CoTe6O13 (P-1) | r2SCAN+U | one-dimensional rms displacement of Co atoms at 0 K: 0.043 Å | one-dimensional rms displacement of Te atoms at 0 K: 0.035 Å | one-dimensional rms displacement of O atoms at 0 K: 0.062 Å
monoclinic BiCaFeLaO₆ (Pc) | r2SCAN+U | one-dimensional rms displacement of Ca atoms at 0 K: 0.051 Å | one-dimensional rms displacement of La atoms at 0 K: 0.035 Å | one-dimensional rms displacement of Bi atoms at 0 K: 0.028 Å | one-dimensional rms displacement of Fe atoms at 0 K: 0.039 Å | one-dimensional rms displacement of O atoms at 0 K: 0.062 Å
TaN (P-62m) | r2SCAN meta-GGA | one-dimensional rms displacement of Ta atoms at 0 K: 0.024 Å | one-dimensional rms displacement of N atoms at 0 K: 0.046 Å
tetragonal BaMg₂Sb₂ (I4/mmm) | r2SCAN+rVV10 | one-dimensional rms displacement of Ba atoms at 0 K: 0.048 Å | one-dimensional rms displacement of Mg atoms at 0 K: 0.060 Å | one-dimensional rms displacement of Sb atoms at 0 K: 0.042 Å
Mn(N2H5)2(SO4)2 (P-1) | r2SCAN+U+rVV10 | one-dimensional rms displacement of Mn atoms at 0 K: 0.049 Å | one-dimensional rms displacement of N atoms at 0 K: 0.066 Å | one-dimensional rms displacement of H atoms at 0 K: 0.136 Å | one-dimensional rms displacement of S atoms at 0 K: 0.046 Å | one-dimensional rms displacement of O atoms at 0 K: 0.067 Å
RuIn3 (P42/mnm) | r2SCAN meta-GGA | one-dimensional rms displacement of Ru atoms at 0 K: 0.033 Å | one-dimensional rms displacement of In atoms at 0 K: 0.040 Å
Sr3Se2S (P-3m1) | r2SCAN+rVV10 | one-dimensional rms displacement of Sr atoms at 0 K: 0.043 Å | one-dimensional rms displacement of Se atoms at 0 K: 0.044 Å | one-dimensional rms displacement of S atoms at 0 K: 0.054 Å
tetragonal AgPt₅Si (P4/mmm) | r2SCAN meta-GGA | one-dimensional rms displacement of Pt atoms at 0 K: 0.031 Å | one-dimensional rms displacement of Ag atoms at 0 K: 0.035 Å | one-dimensional rms displacement of Si atoms at 0 K: 0.046 Å